[ωB97M(2)//PBE0-D3(BJ)] gas-phase reaction SnH3(NMe2) → SnH2(NMe2) + H: BDE at 298 K = 299.8 kJ/mol
[ωB97M(2)//PBE0-D3(BJ)] the gas-phase reaction AlMe3(OH2) → AlMe3 + H2O (remark: this method missed its lab check): BDE at 298 K = 63.9 kJ/mol
[PBE0-D3(BJ)] the gas-phase reaction WCl5(PH3) → WCl5 + PH3 (remark: this method missed its lab check; spin-orbit coupling is treated only roughly): BDE at 298 K = 75.2 kJ/mol, entropy change of the reaction at 298 K and 1 bar = 140 J/(mol K)
[ωB97M(2)//PBE0-D3(BJ)] the gas-phase reaction Sc(iBu)3 → Sc(iBu)2 + iBu (remark: not checked against measurements): BDE at 298 K = 299.1 kJ/mol
[ωB97M-V//PBE0-D3(BJ)] gas-phase reaction TaCl2(OH)3 → TaCl2(OH)2 + OH (remark: not checked against measurements): BDE at 298 K = 446.5 kJ/mol, ΔG (298 K, 1 bar) = 401 kJ/mol, ΔG (500 K, 1 bar) = 369 kJ/mol, ΔG (700 K, 1 bar) = 338 kJ/mol
[PBE0-D3(BJ)] gas-phase reaction ZnMe(CH2Ph) → ZnMe + CH2Ph (remark: the same calculation in ωB97M-V missed its lab check): BDE at 298 K = 240.6 kJ/mol, entropy change of the reaction at 298 K and 1 bar = 149 J/(mol K)
[ωB97M-V//PBE0-D3(BJ)] the gas-phase reaction Ti(vinyl)Cl3 → TiCl3 + vinyl (remark: not checked against measurements): BDE at 298 K = 232.7 kJ/mol, ΔG (298 K, 1 bar) = 183 kJ/mol, ΔG (500 K, 1 bar) = 149 kJ/mol, ΔG (700 K, 1 bar) = 116 kJ/mol
[CCSD(T)//PBE0-D3(BJ)] gas-phase reaction YCp2(OiPr) → YCp2 + OiPr (remark: not checked against measurements; the program warned about an electronic state): BDE at 298 K = 495.9 kJ/mol
[ωB97M(2)//PBE0-D3(BJ)] gas-phase reaction Sb(NMe2)3 → Sb(NMe2)2 + NMe2 (remark: not checked against measurements): BDE at 298 K = 240.2 kJ/mol
[ωB97M-V//PBE0-D3(BJ)] gas-phase reaction SF6 → SF5 + F (remark: not checked against measurements): BDE at 298 K = 427.4 kJ/mol, ΔG (298 K, 1 bar) = 375 kJ/mol, ΔG (500 K, 1 bar) = 339 kJ/mol, ΔG (700 K, 1 bar) = 303 kJ/mol
[ωB97M-V//PBE0-D3(BJ)] gas-phase reaction InMe(OMe)2 → In(OMe)2 + Me (remark: not checked against measurements): BDE at 298 K = 262.9 kJ/mol, ΔG (298 K, 1 bar) = 222 kJ/mol, ΔG (500 K, 1 bar) = 193 kJ/mol, ΔG (700 K, 1 bar) = 164 kJ/mol
[ωB97M-V//PBE0-D3(BJ)] gas-phase reaction Ag(EtCp) → Ag + EtCp (remark: not checked against measurements): BDE at 298 K = 139.4 kJ/mol, ΔG (298 K, 1 bar) = 103 kJ/mol, ΔG (500 K, 1 bar) = 77 kJ/mol, ΔG (700 K, 1 bar) = 50 kJ/mol
[r2SCAN-D4//PBE0-D3(BJ)] gas-phase reaction NbCl2 → NbCl + Cl (remark: not checked against measurements): BDE at 298 K = 487.6 kJ/mol
[r2SCAN-D4//PBE0-D3(BJ)] gas-phase reaction AuMe3(C2H4) → AuMe3 + C2H4 (remark: this method missed its lab check): BDE at 298 K = 81.6 kJ/mol
[r2SCAN-D4//PBE0-D3(BJ)] gas-phase reaction GeH2(OMe2) → GeH2 + Me2O (remark: not checked against measurements): BDE at 298 K = 76.3 kJ/mol
[PBE0-D3(BJ)] the gas-phase reaction SbCl3(NH2Me) → SbCl3 + MeNH2 (remark: not checked against measurements): BDE at 298 K = 54.7 kJ/mol, entropy change of the reaction at 298 K and 1 bar = 143 J/(mol K)
[ωB97M(2)//PBE0-D3(BJ)] gas-phase reaction MoO2(OEt)2 → MoO2(OEt) + OEt (remark: not checked against measurements): BDE at 298 K = 407.7 kJ/mol
[ωB97M-V//PBE0-D3(BJ)] the gas-phase reaction Zn(hmds)2 → Zn(hmds) + hmds, hmds: bis(trimethylsilyl)amido (remark: not checked against measurements): BDE at 298 K = 405.1 kJ/mol, ΔG (298 K, 1 bar) = 340 kJ/mol, ΔG (500 K, 1 bar) = 293 kJ/mol, ΔG (700 K, 1 bar) = 246 kJ/mol
[CCSD(T)//PBE0-D3(BJ)] gas-phase reaction Co(MeCp)(chd) → Co(MeCp) + chd, chd: 1,3-cyclohexadiene (remark: not checked against measurements; a large T1 diagnostic; the program warned about an electronic state): BDE at 298 K = 341.9 kJ/mol
[CCSD(T)//PBE0-D3(BJ)] gas-phase reaction AlH2(NEtMe) → AlH(NEtMe) + H (remark: not checked against measurements): BDE at 298 K = 360.4 kJ/mol
[ωB97M(2)//PBE0-D3(BJ)] the gas-phase reaction Ta(iBu)Cl4 → TaCl4 + iBu: BDE at 298 K = 226.1 kJ/mol
[ωB97M-V//PBE0-D3(BJ)] gas-phase reaction MnCp(CO)2(N2) → MnCp(CO)2 + N2 (remark: this method missed its lab check; unsure, as CCSD(T) disagrees; a ground state's spin is unsure): BDE at 298 K = 77.3 kJ/mol, ΔG (298 K, 1 bar) = 26 kJ/mol, ΔG (500 K, 1 bar) = -9 kJ/mol, ΔG (700 K, 1 bar) = -44 kJ/mol
[PBE0-D3(BJ)] the gas-phase reaction HfCl4(NH2Me) → HfCl4 + MeNH2 (remark: not checked against measurements): BDE at 298 K = 105.2 kJ/mol, entropy change of the reaction at 298 K and 1 bar = 150 J/(mol K)
[r2SCAN-D4//PBE0-D3(BJ)] the gas-phase reaction ScCp2(OiPr) → ScCp2 + OiPr (remark: not checked against measurements): BDE at 298 K = 433.6 kJ/mol